{"compound": "HfSSe", "space_group": "C2/c", "system": "sheet, 1 layer", "method": "rMS-RPBEl", "remark": "doubtful", "electron band mass [m0]": 0.39}
{"compound": "orthorhombic ordered Ba₂PdTe₀.₅S₀.₅", "space_group": "Imma, no. 74", "method": "DFT-PBEsol", "electron band mass [m0]": 0.57}
{"compound": "rhombohedral ordered CdAl₀.₂₅Ga₀.₇₅AsS", "space_group": "R3m, no. 160", "method": "DFT-r2SCAN", "electron band mass [m0]": 0.09}
{"compound": "Cs5HF4", "space_group": "I4/m", "method": "DFT-r2SCAN", "remark": "doubtful", "electron band mass [m0]": 0.65}
{"compound": "orthorhombic KCa₂BiO₅", "space_group": "Immm, no. 71", "method": "DFT-PBEsol", "electron band mass [m0]": 0.57}
{"compound": "cubic ordered BaSrSi₀.₇₅Ge₀.₂₅", "space_group": "P4̄3m, no. 215", "method": "r2SCAN-L", "remark": "doubtful: the gap is so narrow that the bands may be inverted", "electron band mass [m0]": 1.10}
{"compound": "monoclinic ordered Cd₀.₆Zn₀.₄Se₀.₂Te₀.₈", "space_group": "Cm, no. 8", "method": "DFT-PBEsol", "electron band mass [m0]": 0.06}
{"compound": "monoclinic Mg₂Zn₄Se₅Te", "space_group": "Cm, no. 8", "method": "DFT-PBEsol", "electron band mass [m0]": 0.12}
{"compound": "monoclinic Sb₂STe₂", "space_group": "Pm, no. 6", "method": "r2SCAN+D3(BJ)", "electron band mass [m0]": 0.17}
{"compound": "trigonal ordered Mg₀.₂₅Hg₀.₂₅Zn₀.₅Te", "space_group": "P3m1, no. 156", "method": "DFT (LDA)", "remark": "doubtful: the gap is so narrow that the bands may be inverted", "electron band mass [m0]": 0.04}
{"compound": "tetragonal Y₄Cu₄O₄Se₃S", "space_group": "I4mm, no. 107", "method": "DFT-HSE06", "electron band mass [m0]": 0.28}
{"compound": "monoclinic ordered K₂Na₀.₅Li₀.₅BP₂", "space_group": "Cm, no. 8", "method": "AM05", "electron band mass [m0]": 0.88}
{"compound": "monoclinic InAl₅SbAs₅", "space_group": "Pm, no. 6", "method": "TPSS", "electron band mass [m0]": 0.19}
{"compound": "monoclinic Ca₂Ag₃AuGe₂S₄Se₄", "space_group": "P2, no. 3", "method": "DFT-PBEsol", "remark": "doubtful: it relaxed to a cell whose proportions differ from the given one's by over 8%", "electron band mass [m0]": 0.49}
{"compound": "Li8ZnCdN4", "space_group": "P2/m", "method": "DFT-PBEsol", "electron band mass [m0]": 0.59}
{"compound": "Ge3Cl8", "space_group": "P21/c", "method": "r2SCAN+rVV10", "electron band mass [m0]": 1.33}